Calculated properties

At the r²SCAN+rVV10 level, Ba2CaP2 (P2_1/c) shows a B0 of 36 GPa.

At the r²SCAN+rVV10 level, AsCdInS (R3m) shows a B0 of 61 GPa.

According to r²SCAN+rVV10, O13Sc2Te5 (P-1) has a B0 of 55 GPa.

According to r2SCAN, Hf3O8Zr (P1) has a B0 of 218 GPa.

At the r²SCAN+rVV10 level, Cd3W(H2PO3)8·4H2O (P1) shows a B0 of 39 GPa.

At the r2SCAN level, dicalcium cuprate (Immm) shows a B0 of 125 GPa.

At the r2SCAN level, O5SiV2 (Fddd) shows a B0 of 201 GPa.

At the r²SCAN+U level, B2NiO6Sn (R-3) shows a B0 of 176 GPa.

According to r²SCAN+U+rVV10, manganese(II) selenate (Pnma) has a B0 of 64 GPa.

At the r²SCAN+rVV10 level, ZnIn4P4S (R3m) shows a B0 of 70 GPa.

At the r2SCAN level, Al8C7Zr (R-3m) shows a B0 of 179 GPa.

At the r2SCAN level, Al5Cu7Zr (Imm2) shows a B0 of 141 GPa.

At the r2SCAN level, Co24HfIr7Sc16 (C2/m) shows a B0 of 153 GPa.

At the PBEsol level, Y4Sb3Se (Cmmm) shows a B0 of 69 GPa.

According to r²SCAN+U, MnGa7Mo8O32 (Fmm2) has a B0 of 217 GPa.

According to r2SCAN, Cs3O6PrSb2 (P-3m1) has a B0 of 36 GPa.